Computed values

Calculations on isolated Zr atom on free-standing monolayer octahedral (1T) PtSe2 with one Pt site vacant (at the transition state for passing through) with r2SCAN+rVV10 yield a sheet deformation energy of 5.32 eV.

With r2SCAN+rVV10, we obtain for one O atom on free-standing monolayer h-BN with a single B vacancy whose 3 rim atoms are replaced by O (at the transition state for passing through) (remark: bonds of the sheet break open; changing places with one of the sheet's atoms may be far easier) a deformation energy E_def of the sheet of 5.55 eV and a net spin magnetisation of 0.00 μ_B.